First-principles data

crystal & space group & functional & result \\
\hline
NiBiIO$_6$ & P-31c & HSE06 & thermal-conductivity-weighted median phonon mean free path at 300 K from HSE06 BTE calculations 18.0 nm; relative contribution of four-phonon processes to the scattering of heat-carrying modes at 300 K, from the Boltzmann transport equation with HSE06 9.2 % \\
alpha-manganese dioxide & - & HSE06 & thermal-conductivity-weighted median phonon mean free path at 300 K from HSE06 BTE calculations 162.6 nm; relative contribution of four-phonon processes to the scattering of heat-carrying modes at 300 K, from the Boltzmann transport equation with HSE06 2.4 %; HSE06 lattice thermal conductivity for 50 nm grains normalized to the bulk value at 300 K 31.4 % \\
V$_4$MnCoO$_{12}$ & C2 & HSE06 & thermal-conductivity-weighted median phonon mean free path at 300 K from HSE06 BTE calculations 6.6 nm; relative contribution of four-phonon processes to the scattering of heat-carrying modes at 300 K, from the Boltzmann transport equation with HSE06 21.1 % \\
Sn$_3$Sr$_9$N$_2$ & P-3m1 & HSE06 & thermal-conductivity-weighted median phonon mean free path at 300 K from HSE06 BTE calculations 8.7 nm; relative contribution of four-phonon processes to the scattering of heat-carrying modes at 300 K, from the Boltzmann transport equation with HSE06 14.7 % \\